First-principles data

r2SCAN+rVV10 with HSE06 band edges predicts that Nb replacing Mo in monoclinic In2MoO4(TeO3)2 [P2_1/c, no. 14] has a (+/-) thermodynamic transition level above the valence band edge of 1.58 eV and a (+/-) thermodynamic transition level below the conduction band edge of 2.34 eV.

PBE0 predicts that Sr on Hf's site next to W on Hf's site in monoclinic HfO2 [P21/c] has a (0/-) thermodynamic transition level above the valence band edge of 3.72 eV, a (-/2-) thermodynamic transition level above the valence band edge of 4.38 eV and a (2-/3-) thermodynamic transition level above the valence band edge of 5.94 eV.

HSE06 hybrid DFT gives an O vacancy defect in rhombohedral MgCdO2 [R-3m, no. 166] (remark: further charges may be stable) a (2+/+) thermodynamic transition level above the valence band edge of 2.02 eV, a (2+/+) thermodynamic transition level below the conduction band edge of 0.92 eV, a (+/0) thermodynamic transition level above the valence band edge of 2.21 eV and a (+/0) thermodynamic transition level below the conduction band edge of 0.72 eV.

r2SCAN+rVV10 with HSE06 band edges predicts that a C vacancy defect in monoclinic C10H14Cl2N4O7P2 [C2/c, no. 15] (site 8f at 0.12 0.17 0.4) (remark: further charges may be stable) has a zero-phonon line energy E_ZPL for capture of a hole by the defect with charge -1 of 2.50 eV, a d_FC (hole capture, initial charge state -1) of 0.66 eV, a mean phonon energy of the q → q + 1 hole-capture transition with q = -1 of 144 meV, a classical NMP hole-capture barrier (initial charge state -1) of 1.29 eV, a photoluminescence peak energy for radiative recombination of a valence-band hole with the defect in charge state -1 of 1.84 eV and an emission FWHM at 300 K for hole capture in charge state -1 of 0.73 eV.

r2SCAN meta-GGA predicts that the (101) face of tetragonal LaAu2In2 [I4/mmm, no. 139] (terminated by a half-occupied layer of La over In) has an electron work function of 3.1 eV.

r2SCAN meta-GGA gives the complex formed by Hf replacing Si and C replacing Si in β-silicon nitride (remark: some electrons of C_Si–Hf_Si(-4) may be the host's own; C_Si–Hf_Si(-4) may not be converged; some electrons of Hf_Si(-2) may be the host's own) a pairing energy (energy cost of separating the pair) for C_Si[2-] + Hf_Si[2-] → (C_Si–Hf_Si)[4-] of 1.60 eV.

r2SCAN meta-GGA predicts that a neutral Li vacancy defect in scheelite-type LiBiF4 (Li-rich) has a formation energy of 6.4 eV.

HSE06 hybrid DFT predicts that the (010) face of monoclinic LiBS2O8 [Pc, no. 7] (terminated by a half-occupied layer of O over O, O, O, S, B, Li, O, S, 2 O, O, O, 2 O, S, O, Li, B, S, O, O, O, 2 O and O, from the bulk band edges) has a valence band maximum below the vacuum level of 10.4 eV.